First-principles data

RPBE ΔSCF on r2SCAN+rVV10 geometries gives a surface Ti atom (bonded to 8 Si, and to I of the adsorbate; 0.1 Å above the adsorbate-free surface's top heavy atom; one of 2 alike) beside intact adsorbed HfI4 on bare TiSi$_{2}$ (001) substrate (C54 phase) (adsorbed at an areal density of 0.64/nm²) (remark: its lab check passed, but had no case like this; the thin slab distorts; the surface is metastable, as it has a lower form; its calibration, in a metal, may not carry over) a BE(Ti 2p3/2) relative to the Fermi edge with single-line experimental calibration of 453.95 eV.
PBEsol ΔSCF on r2SCAN+rVV10 geometries gives a surface Ti atom (bonded to 5 N and H, and to C of the adsorbate; 0.1 Å below the adsorbate-free surface's top heavy atom) beside intact adsorbed (benzene)(1,3-cyclohexadiene)ruthenium on bare TiN(100) (coverage 0.86 per nm²) (remark: its lab check passed, but had no case like this; partly dissociated, with a bond stretched by over 18%; its calibration, in a metal, may not carry over) a BE(Ti 2p3/2) relative to the Fermi edge with single-line experimental calibration of 454.92 eV.